{"formula": "tetragonal TaNb₂Sn", "sg": "P4̄m2", "xc": "DFT (r2SCAN)", "G-modulus [GPa]": 39, "Young's modulus (Y) [GPa]": 109}
{"formula": "HfGeTe", "sg": "P4/nmm", "xc": "r2SCAN+D4", "formation energy per atom [eV atom⁻¹]": -0.8}
{"formula": "tetragonal BaHo₂PdO₅", "sg": "P4/mbm", "xc": "DFT (r2SCAN)", "remark": "4f moments left out", "magnetization M [μB per atom]": 0.0}
{"formula": "triclinic bismuth nickelate", "xc": "r2SCAN+U", "volume [Å3/atom]": 12}
{"formula": "monoclinic Ta₃NbO₆F₆", "sg": "Pm", "xc": "DFT (r2SCAN)", "magnetization M [μB per atom]": 0.0}
{"formula": "orthorhombic-I ZrO2", "sg": "Pbca", "case": "(211) surface", "expt.": "ZrO2 (amorphous): mean surface energy 0.5 J/m² (surface in air, drop solution calorimetry)", "xc": "DFT (r2SCAN)", "surface energy [J m-2]": 1.2}
{"formula": "orthorhombic Sc₃TcC₄", "sg": "Immm", "xc": "r2SCAN with the coupling to phonons", "γ (r2SCAN) [mJ/(mol K²)]": 5.73}
{"formula": "SbAsSe3", "sg": "P21/c", "xc": "r2SCAN+rVV10", "ρ_calc [g/cc]": 5.23, "energy relative to the most stable decomposition products [meV atom⁻¹]": 19, "E_coh [eV atom⁻¹]": 2.99}